DFT results

Crystal	System	Method	Mean in-plane stiffness (2D Young's modulus) [N/m]
SnSSe	sheet	DFT-PBEsol	64.77
gallium monotelluride (GaTe)	ultrathin sheet	DFT-PBE	54.14
indium(II) selenide (InSe)	ultrathin sheet	DFT-PBE	23.76
elemental antimony (Sb)	ultrathin sheet	DFT-PBEsol	39.94
CaSnF2I2	ultrathin sheet	DFT-r2SCAN	54.43
molybdenum(IV) sulfide (MoS2)	ultrathin sheet	DFT-PBEsol	134.2
ZrSSe	ultrathin sheet	DFT-PBE	69.03
zirconium disulphide (ZrS2)	ultrathin sheet	PET-MAD-S 1.6 (machine-learned potential)	73.89
cadmium dichloride (CdCl2)	ultrathin sheet	DFT-PBE	24.07
indium(II) telluride (InTe)	ultrathin sheet	DFT-PBEsol	42.77
Bi2Te3	sheet	DFT (LDA)	57.43
tungsten(IV) telluride (WTe2)	ultrathin sheet	Stillinger-Weber (force field)	83.56
NaSbBr4	ultrathin sheet	PET-MAD-S 1.6 (machine-learned potential)	15.81
AsTaSe4	ultrathin sheet	DFT-PBE	45.87
MoSeTe	sheet	DFT-PBEsol	100.8
molybdenum(IV) telluride (MoTe2)	ultrathin sheet	PW91	77.87
HfSeTe	ultrathin sheet	SevenNet-l3i5 (machine-learned potential)	45.43
TaSSe	ultrathin sheet	MACE-MPA-0 (machine-learned potential)	69.60